First-principles data

the oxygen jump via O-Si(IV)-O around site 31 (Si-O-Si angles of 120° and 120°) in model E of amorphous SiO₂ was studied in PET-MAD (a learned potential), where its reaction energy of the hop equals 0.268 eV and its migration energy equals 2.00 eV. a (112̄1) GB in Ru was studied in LDA (SIESTA, unrelaxed, minimal basis), where its specific GB resistivity γ equals 0.3016 fΩ m². Within kinetic Monte Carlo on the mean of r2SCAN and BEEF-vdW, O/Mo(110) after exposure to 20 L of O₂ at 250 K is found to have an O coverage of 0.89 ML. the antimony dopant occupying germanium site 1, surrounded by 3 Ti, 1 Ge and 3 Si, in the film of an a-Ti₀.₅₀(Si,Ge)0.50-on-Si₀.₅Ge₀.₅ contact (sample 21) was studied in r2SCAN (VASP, relaxed, spin orbit: False), where its segregation energy relative to the bulk equals -1.03 eV, its change in electron Schottky barrier height equals -0.0209 eV and its ΔV on dopant incorporation equals 7.94 Å³.